Calculated properties

formula & space group & case & method & remark & result \\
\hline
In$_2$AlAs$_2$Bi & Imm2, no. 44 & - & HSE06 & - & calculated band gap 0.0 eV \\
In$_4$N$_3$P & P$\bar{4}$3m, no. 215 & - & r²SCAN & - & density 6.195 g/cm³; mean distance to the nearest neighbour 2.239 Å; lattice constant a 5.225 Å; mean distance from the In site to its 4 nearest neighbours 2.267 Å \\
MgZn3S2Se2 & R3m & +1% uniaxial strain along [0001] & HSE06 & - & calculated smallest direct gap 2.586 eV \\
ZnCuIr$_2$ & C2/m, no. 12 & - & LDA & - & volume 13 Å³ per atom \\
TlBa$_2$SbO$_6$ & I4/m, no. 87 & at 8 GPa & HSE12s+SOC & - & lowest optical phonon at the zone centre (negative if imaginary) 50.08 cm⁻¹ \\
α-As$_2$Se$_3$ & - & [001] axis strained uniaxially by -2% & MACE-MPA-0+D3(BJ) (machine-learned potential) & doubtful: it relaxed to a cell whose proportions differ from the given one's by over 8% & energy relative to the unstrained cell 2.098 meV/atom; uniaxial stress, positive in tension -1.291 GPa \\
Y$_3$O$_4$Br & P4/mmm, no. 123 & - & MACE-MPA-0 (machine-learned potential) & without LO-TO splitting & highest zone-center phonon frequency 546 cm⁻¹ \\
AuAgBeGeS$_4$ & I$\bar{4}$, no. 82 & - & LDA & - & volume 19 Å³ per atom \\
YNaSTe & R3m & on the lattice of YInSTe & HSE06 & - & calculated band gap 2.2 eV \\
In2Ga2PAs3 & P3m1 & +2.4% uniaxial strain along [0001] & CAM-B3LYP & - & calculated smallest direct gap 2.543 eV; energy relative to the unstrained cell 6.364 meV/atom; uniaxial stress, positive in tension 3.405 GPa \\
SrBi2S4 & R-3m & - & r2SCAN+rVV10 & - & formation energy -1.1 eV per atom \\
GaAuBaGe$_2$ & I$\bar{4}$m2, no. 119 & - & HSE06 & doubtful: it includes the strain energy of another functional's geometry & formation energy -0.5 eV per atom \\
ZnNiRuHf & Pmmm, no. 47 & - & LDA & - & volume 14 Å³ per atom \\
Pb2CaSbBr2Cl & P4/mmm & - & HSE06 & - & density of states within about 0.2 eV of the Fermi level 0.079 states/eV per atom \\
GaAg$_2$BSe$_3$S & P1, no. 1 & - & HSE06 & - & mean electron effective mass 0.16 electron masses \\
AsOF & P2$_1$, no. 4 & - & HSE06+D3(BJ) & - & calculated smallest direct gap 5.803 eV \\
Al$_2$TiMg$_5$ & C222, no. 21 & - & optB86b-vdW & - & formation energy 0.0 eV per atom \\
CsRb2KH4 & P4/mmm & - & r2SCAN+D3(BJ) & - & mean electronic relative permittivity 2.714; long-wavelength refractive index (mean over directions) 1.647; birefringence (extraordinary less ordinary index) 0.004 \\
GaRh$_2$CaGe & I4mm, no. 107 & - & r2SCAN+D3(BJ) & - & calculated band gap 0.0 eV \\
Ge$_3$Se$_4$O$_2$ & P1, no. 1 & (010)-plane biaxial strain: -2.4% & GW (G0W0@r2SCAN) & - & calculated smallest direct gap 2.809 eV \\
PtSnTiS$_6$ & R3, no. 146 & (0001)-plane biaxial strain: +2.4% & HSE06+D3(BJ) & - & lowest optical phonon at the zone centre (negative if imaginary) 42.55 cm⁻¹ \\
PbSrF$_6$ & R$\bar{3}$, no. 148 & - & HSE06+BSE & - & binding energy of the lowest direct exciton 2.059 eV; energy of the lowest bright exciton 3.292 eV; refractive index at 589 nm with excitons 1.733 \\
Cd2SeO & P-4m2 & - & r²SCAN & doubtful: the cell and its end members may not have kept one structure & energy of mixing from CdSe and CdO in the F-43m structure 91.87 meV/atom \\
W4GaGeC2 & P-6m2 & - & MS0 & doubtful: it includes the strain energy of another functional's geometry & formation energy 0.2 eV per atom \\